B substituting for Si (site 2 of 2) in GeSi5N8 (I-4) (1 in 10) was studied in r2SCAN (remark: doubtful: it includes the strain energy of another functional's geometry), where its energy of substitution equals 2.92 eV.
Within PBEsol, Zn_Al in Hf4Al3 intermetallic (#65) (1 in 12) is found to have an energy of substitution of 0.28 eV.
S substituting for Cl in Cs2AgYCl6 (I4/mmm) (1 in 18) was studied in PET-OMat-S+D3(BJ) (machine-learned potential), where its energy of substitution equals 2.87 eV.
Within SevenNet-l3i5 (machine-learned potential), Al_Fe in vanadium iron boride (VFeB2) (#38) (1 in 7) is found to have an energy of substitution of 0.57 eV.
Within PBEsol, In_Zn (site 1 of 2) in magnesium cadmium zinc sulfide (MgCdZn2S4) (#160) (1 in 8) (remark: doubtful) is found to have an energy of substitution of 1.42 eV.
Within PBEsol, Ti substituting for V in YVO4 (I41/amd) (1 in 6) (remark: doubtful) is found to have an energy of substitution of 1.24 eV.
Within PBE, Si_As in InAlPAs (#156) (1 in 9) is found to have an energy of substitution of 1.44 eV.
Ag_Ni in cobalt nickel silicide (CoNiSi4) (#123) (1 in 4) was studied in MACE-MPA-0 (machine-learned potential), where its energy of substitution equals 3.46 eV.
Sr_Ba in orthorhombic perovskite barium titanium oxide (1 in 8) was studied in PET-MAD-S 1.6 (machine-learned potential), where its energy of substitution equals -0.10 eV.
B_C in Hf2CSn MAX phase (1 in 8) was studied in PBEsol (remark: doubtful), where its energy of substitution equals 0.74 eV.
Within MACE-MPA-0 (machine-learned potential), Ga_Al in RuCuAl intermetallic (#216) (1 in 8) is found to have an energy of substitution of 0.27 eV.
Zn_Ni in nickel (Ni) (#225) (1 in 27) was studied in PBEsol, where its energy of substitution equals -0.46 eV.